Crystal, Symmetry, Theory, Result
monoclinic MgNb2Co3Bi3, No. 9, r2SCAN, elastic stiffness C44 74.9 GPa; elastic stiffness C55 75.1 GPa; elastic stiffness C66 66.7 GPa; elastic stiffness C15 -13.2 GPa; elastic stiffness C25 13.2 GPa; elastic stiffness C35 -1.2 GPa
tetragonal Hf4AlAs, No. 97, r2SCAN, elastic stiffness C11 228 GPa; elastic stiffness C12 89.6 GPa; elastic stiffness C13 78.9 GPa; elastic stiffness C33 262 GPa; elastic stiffness C44 105 GPa; elastic stiffness C66 84.1 GPa
PdPt6Zn, P4/mmm, r2SCAN, elastic stiffness C11 306 GPa; elastic stiffness C12 213 GPa; elastic stiffness C13 209 GPa; elastic stiffness C33 313 GPa; elastic stiffness C44 87.2 GPa; elastic stiffness C66 98.3 GPa
rhombohedral V2MoRh9, No. 160, r2SCAN, elastic stiffness C11 501 GPa; elastic stiffness C12 175 GPa; elastic stiffness C13 165 GPa; elastic stiffness C33 541 GPa; elastic stiffness C44 123 GPa; elastic stiffness C14 -11.7 GPa